We ran RPBE//rev-vdW-DF2 on the elementary step C$_2$H$_4$* + * → CH$_2$CH* + H* on Mo(111) (remark: not checked against measurements) and found that its reaction energy with each species adsorbed separately is -0.07 eV.
When bond scission in adsorbed C$_2$H$_4$ to give 2 CH$_2$* on Ru(10$\bar{1}$5) is calculated with optB88-vdW//rev-vdW-DF2 (remark: not checked against measurements), the reaction energy with each species adsorbed separately is 0.32 eV.
We ran r2SCAN+rVV10 on the reaction [C6H4N3]* + Mo(CO)6 → [C6H4N3]Mo(CO)5* + CO at a full inhibitor layer of benzotriazole (bound by benzotriazole + OH* → C6H4N3* + H2O; 2.1 per nm²) on amorphous SiO$_2$ with 4.1 OH per 100 Å² of surface (1.45 nm² cell) (remark: not checked against measurements; one patch of a glass that a learned potential made; the slab has a lower form) and found that its reaction energy before product desorption, relative to the separated reactants is -0.07 eV and its reaction energy between isolated reactants and isolated products is 0.10 eV.
We ran RPBE//rev-vdW-DF2 on Cl atom transfer from adsorbed SiCl$_3$F to the Si-terminated C54-TiSi$_2$(111) surface, leaving SiCl$_2$F* (remark: not checked against measurements) and found that its reaction energy with each species adsorbed separately is -0.20 eV.
When the elementary step CH$_3$CHCH$_2$* + * → CH$_2$CHCH$_2$* + H* on Ir(211) is calculated with rev-vdW-DF2 (remark: not checked against measurements), the reaction energy with each species adsorbed separately is -0.81 eV.
When the reaction RhCp(CO)* → Rh(CO)* + (Cp)* on Rh(111) is calculated with optB88-vdW//rev-vdW-DF2 (remark: this method puts whole depositions too far uphill), the reaction energy with each species adsorbed separately is -0.09 eV.
When the reaction Si(CH3)(OC(CH3)(CHC(CH3)(O)))* → acac* + SiCH3* on Cu(111) (acac: acetylacetonate) is calculated with rev-vdW-DF2 (remark: not checked against measurements), the reaction energy with each species adsorbed separately is 0.57 eV.